Calculated properties

Crystal; Symmetry; Functional; Remark; net magnetic moment μ [μB per atom]
Rb₂MnS₂; Ibam; r2SCAN+rVV10; -; 0.00
Ba₂PdH₄; P2₁/m; r2SCAN; -; 0.00
Ta5Ir3C; P63/mcm; r2SCAN; -; 0.00
CsCoFeO4; I-4; r2SCAN+U+rVV10; -; 0.00
Tl₂SnTe₂; Cm; r2SCAN+rVV10; -; 0.00
BaZr₂SnS₆; Pmc2₁; r2SCAN; -; 0.00
ScPt₃; Pm3̄n; PBE; -; 0.00
Ti₃Mn₆ZnAl₂; Immm; PBE; -; 0.81
LiTl₂RhCl₆; P3̄m1; r2SCAN+rVV10; -; 0.00
UPt₂Cd₂; I4/mmm; r2SCAN; -; 0.00
Cr2F5; P-1; r2SCAN; -; 0.00
Mg₂BiI; P3̄m1; r2SCAN+rVV10; -; 0.00
Li2BaSb; P4/nmm; r2SCAN; -; 0.00
TiCoNi₂; Cmcm; r2SCAN; -; 0.25
ThPd2Al3; P6/mmm; r2SCAN; -; 0.00
LiFe₃OsO₈; Cm; r2SCAN; -; 0.00
BaTl; I4/mmm; r2SCAN; -; 0.00
NaNiFeO₄; Pm; r2SCAN; the magnetic order is undecided; 0.43
H2S2; P21; r2SCAN+D4; -; 0.00
Cs2SrScBr6; P-6m2; r2SCAN+rVV10; -; 0.00
AgBS₂; I4̄2d; PBE; -; 0.00
Sr₃GaP₃; Cmce; r2SCAN+rVV10; -; 0.00
MnCoSb2; P-3m1; r2SCAN+rVV10; -; 1.08
WNiSi; Cmcm; PBE; -; 0.00